First-principles data

Calculations on phosphorus at the coincidence-lattice interface between the (111) face of Rh and the (001) face of TiN (one solute atom per 1.00 nm², matched at 16:11 surface cells, rotated by 4.3°, TiN strained by 2.4% and -0.8%) with DFT-PBEsol (remark: not checked against measurements; an idealized interface, with no sites tried inside the TiN) yield a segregation energy from a substitutional site in bulk Rh (negative if bound) (most stable site) of -1.15 eV. With DFT-PBEsol, we obtain for Pd at the Σ5 (001) twist GB in fcc Rh (one solute atom per 0.72 nm²) (remark: the same calculation in r2SCAN missed its lab check) a segregation energy from a substitutional site in bulk Rh (negative if bound) (most stable site) of -0.36 eV. Calculations on Mo segregant at the N-terminated Rh(111)/WC-type TaN(0001) coincidence interface (one solute atom per 1.00 nm², matched at 16:13 surface cells, rotated by 13.9°, TaN strained by 1.5% and 1.5%) with DFT-PBEsol (remark: not checked against measurements; an idealized interface, with no sites tried inside the TaN) yield a segregation energy from a substitutional site in bulk Rh (negative if bound) (most stable site) of -0.44 eV. With DFT-r2SCAN, we obtain for W at the coincidence interface of Rh(111) with bcc Ta(110) (one solute atom per 0.75 nm², matched at 6:5 surface cells, rotated by 19.5°, Ta strained by -0.4% and -2.4%) (remark: not checked against measurements; an idealized interface, with no sites tried inside the Ta) a segregation energy from a substitutional site in bulk Rh (negative if bound) (most stable site) of 0.13 eV.